InGaZnO4 (amorphous, quench rate = 3 K/ps), In atom (bonded to 6 O; 2.83 Å from the defect) at interstitial H (charge +1; as a hydroxyl; nearest metals Ga at 2.3 Å, Ga at 2.6 Å, In at 2.8 Å, In at 3.1 Å and In at 3.1 Å) / r2SCAN meta-GGA (remark: not checked against measurements; a learned potential made the glass; without the cell's charged background, about 0.2 eV higher per unit of positive charge; with the core hole its sign may differ) / initial-state ΔBE(In 1s) vs. the In mean in the defect-free film: -0.06 eV / In 1s binding energy shift in the initial-state approximation, relative to the same atom without the defect: 0.13 eV